Simulation summary

Calculations on MgZn2SSe2 (space group I-4m2) with DFT (PBEsol) yield a long-wavelength refractive index (mean over directions) of 2.452. With DFT (PBEsol), we obtain for LiBePS4 (space group I-4, #82) a long-wavelength refractive index (mean over directions) of 2.289 and a birefringence (extraordinary less ordinary index) of -0.003. With DFT (PBEsol), we obtain for Al2ScInN4 (space group R-3m) a long-wavelength refractive index (mean over directions) of 2.766 and a birefringence (extraordinary less ordinary index) of 0.026. With DFT (PBEsol), we obtain for InAlO3 (space group R3m, #160) a long-wavelength refractive index (mean over directions) of 2.003 and a birefringence (extraordinary less ordinary index) of -0.066.